With RPBE on rescaled PBEsol geometries, we obtain for adsorbed atomic F on the (110) surface of W (Im-3m) (unreconstructed, with the step along [1-11], on the vicinal (5 4 -1) surface with terraces 11.6 Å wide, one F per 8.2 Å of step, with F at the step, bonded to 2 W of the step's edge) (remark: not checked against measurements) a ΔE vs. lowest-energy terrace site of -0.78 eV. Calculations on atomic H_ads on the (100) face of titanium mononitride (Fm3̄m, #225) (unreconstructed vicinal (501), [010] step edges, 10.5 Å wide terraces, linear coverage of one H per 8.4 Å of step, step site with 1 foot Ti and 1 edge Ti neighbours) with r²SCAN+rVV10 on rescaled PBEsol geometries (remark: not checked against measurements; a single point with large forces left, so relaxing it would change the energy) yield a ΔE vs. lowest-energy terrace site of -1.00 eV. Calculations on atomic N_ads on the (111) face of rhodium metal (Fm3̄m, #225) (unreconstructed vicinal (332), close-packed B-type steps (triangular microfacet), terrace width 12.3 Å, one N per 8.0 Å of step length, N at a step site bound to 1 step-edge, 1 terrace and 2 step-foot Rh) with RPBE on rescaled PBEsol geometries (remark: not checked against measurements; a single point with large forces left, so relaxing it would change the energy) yield a ΔE vs. lowest-energy terrace site of 0.29 eV. With r²SCAN+rVV10 on rescaled PBEsol geometries, we obtain for atomic F_ads on the (111) face of aluminum (Fm3̄m, #225) (F adsorbed at the close-packed B step (triangular microfacet) of unreconstructed stepped (332) with 13.1 Å wide terraces, coordinated to 2 edge Al, one adsorbate every 8.5 Å along the step) (remark: not checked against measurements) a ΔE vs. lowest-energy terrace site of -0.30 eV.